Computed values

crystal, system, functional, ⁶⁹Ga quadrupole coupling constant [MHz], site spin magnetisation (Voronoi-cell integration) [electrons]
GaN, "pair made of an interstitial F atom and Mn on the Ga site, charge 0, spin 3/2, about Cs symmetry, nucleus: Ga with 4 N at 1.94 to 1.98 Å, 3.22 Å from the atom with the most spin, mean of 2 alike", r²SCAN on HSE06 geometries, 8.23, 0.008